| Crystal | Symmetry | System | Functional | Distance from the Ge atom to its nearest neighbour, Ga (charge +1) [Å] | Displacement of the Ge atom from the lattice site (charge +1) [Å] | Distance from the Ge atom to its nearest neighbour, Ga (charge 0) [Å] | Displacement of the Ge atom from the lattice site (charge 0) [Å] | Distance from the Ge atom to its nearest neighbour, Ga (charge -1) [Å] | Displacement of the Ge atom from the lattice site (charge -1) [Å] |
|---|---|---|---|---|---|---|---|---|---|
| Ga3AlP4 | P-43m | Ge on P's site, an ordered alloy | DD-RSH-CAM | 2.44 | 0.08 | 2.41 | 0.10 | 2.39 | 0.02 |